Simulation summary

We ran r2SCAN on a (10-10)-oriented surface of AlMgY4Zn2 (space group R-3m) (film 5.9 angstroms in thickness) and found that its D(E) averaged from about 0.2 eV below to about 0.2 eV above E_F is 1.013 states/eV per atom.
When SrCuPtGe2 (space group I-4m2) is calculated with PBEsol, the D(E) averaged from about 0.2 eV below to about 0.2 eV above E_F is 0.485 states/eV per atom.